| formula | system | functional | remark | O 1s binding energy shift in the initial-state approximation, relative to the O mean in the pristine film [eV] | initial-state ΔBE(O 1s) vs. the same atom without the defect [eV] |
|---|---|---|---|---|---|
| a-InGaZnO4 (cooling rate 270 K/ps) | O atom (bonded to 1 In and 3 Zn; 3.21 Å from the defect) at an O vacancy holding one H (charge -1; as H on metal; the missing O was bonded to 2 In and 1 Ga; nearest metals Zn at 1.7 Å, In at 2.0 Å, In at 2.5 Å, Zn at 3.0 Å and Ga at 3.5 Å) | r²SCAN | not checked against measurements; a learned potential made the glass; it may ionize in a larger cell; metals trap two of the electrons, and in HSE06 such forms are almost never as stable as charge +1; without the cell's charged background, about 0.2 eV higher per unit of positive charge; with the core hole its sign may differ | -0.32 | -0.27 |